Simulation summary

Formula  Functional  Electron barrier from the lower sheet into the upper [eV]
In2Se3-tet/GeS bilayer  r2SCAN+rVV10 with HSE06 band edges  -0.894
SiH/BiOI bilayer  r2SCAN+rVV10 with HSE06 band edges  2.13
PtO2 on CdI2  r2SCAN+rVV10 with HSE06 band edges  -1.16
MoTeSe/PtTe$_2$ bilayer  r2SCAN+rVV10 with HSE06 band edges  -0.175